Calculated properties

Q: What does r2SCAN+rVV10 give for a (110)-oriented CaTiO₃/CaZrO₃ perovskite superlattice (alternating 1 and 1 cation layers, zero stress, space group P21/c, pseudocubic axes with a ≤ b) (remark: not checked against measurements)?
A: The lattice constant a is 3.893 Å, the lattice constant b is 3.897 Å, the lattice constant c is 3.976 Å, the volume per formula unit is 60.28 Å³, the mean bond angle at the anions that join octahedra is 148.1 degrees and the largest deviation of a cell angle from 90° is 1.6 degrees.